{"compound": "Tl₂BaSe₂O₈", "space_group": "R-3m", "method": "DFT-r2SCAN", "magnetization M [μB per atom]": 0.00}
{"compound": "LaNi₈ intermetallic", "space_group": "C2/m", "method": "DFT-r2SCAN", "magnetization M [μB per atom]": 0.45}
{"compound": "calcium zinc phosphide CaZn₂P₂", "space_group": "P-3m1", "method": "r2SCAN+rVV10", "magnetization M [μB per atom]": 0.00}
{"compound": "C11b AlCr₂", "method": "DFT-PBE", "magnetization M [μB per atom]": 0.00}
{"compound": "sodium tungsten fluoride NaWF₆", "space_group": "C2/m", "method": "r2SCAN+U", "remark": "the magnetic order is undecided", "magnetization M [μB per atom]": 0.12}
{"compound": "CsSr2ReO6", "space_group": "P4/n", "method": "DFT-r2SCAN", "magnetization M [μB per atom]": 0.00}
{"compound": "LaMnSi", "space_group": "P4/nmm", "method": "DFT-PBE", "magnetization M [μB per atom]": 0.62, "experimental value": "saturation moment per atom = 0.08 μB (PbFCl type)"}
{"compound": "potassium rhodium telluride KRh₃Te₃", "space_group": "Immm", "method": "r2SCAN+rVV10", "magnetization M [μB per atom]": 0.00}